According to r2SCAN ΔSCF on r2SCAN+rVV10 geometries, a Mn atom (in HMnS; bonded to S, and to 2 O of the surface) of the adsorbed product of the step O-Mn(EtCp)* + H2S → O-Mn(SH)* + EtCpH (earlier: Mn(EtCp)2 binds at O-H and loses EtCp as EtCpH) on SiO2(101) (α-cristobalite, single SiOH: 4.9 nm⁻²) (at a coverage of 0.61/nm²) (remark: not checked against measurements; the product may have lower forms; about the mean of a spin-split line; less sure for a transition metal in a compound) has an initial-state part of the Mn 2p3/2 shift (relative to Mn bonded to 8 C in gaseous Mn(MeCp)(CO)3) of -0.61 eV.